Calculated properties

m-ZrO2, point defect Sr_Zr, charge -1, spin 1/2, about C1 symmetry, nucleus: Zr with 7 O at 1.98 to 2.34 Å, 2.11 Å from the atom with the most spin | r²SCAN on HSE06 geometries (remark: this charge is never the stable one; the isotropic part lacks core polarization; in a test radical the isotropic part was over 25% off the all-electron value) | ⁹¹Zr dipolar hyperfine term T (A∥ = a_iso + 2T): -1.11 MHz